DFT results

Crystal, Space group, System, Functional, Remark, "Equilibrium E_a for diffusion via vacancies, from the ground-state site [eV]"
tantalum metal, "Im-3m, cubic", dissolved Co, optB86b-vdW on r²SCAN geometries, the same calculation in r2SCAN missed its lab check on differences between solutes, 4.31
molybdenum, "Im-3m, cubic", dissolved Ni, RPBE on r²SCAN geometries, the same calculation in r2SCAN missed its lab check on differences between solutes, 3.60
zirconium, "P63/mmc, hexagonal", dissolved Ti, r²SCAN, this method missed its lab check on differences between solutes, 3.09
metallic rhodium, "Fm-3m, cubic", dissolved Ru, PBEsol on r²SCAN geometries, the same calculation in r2SCAN missed its lab check on differences between solutes, 4.55
rhenium, "P63/mmc, hexagonal", dissolved W, RPBE on r²SCAN geometries, the same calculation in r2SCAN missed its lab check on differences between solutes, 4.65
W, Pm-3n, dissolved Al, PBEsol on r²SCAN geometries, the same calculation in r2SCAN missed its lab check on differences between solutes, 6.40
niobium metal, "Im-3m, cubic", dissolved Ti, optB86b-vdW on r²SCAN geometries, the same calculation in r2SCAN missed its lab check on differences between solutes, 3.24
iridium, "Fm-3m, cubic", dissolved La, PBEsol on r²SCAN geometries, the same calculation in r2SCAN missed its lab check on differences between solutes; may not be converged with the cell's size; this route is in doubt, 3.40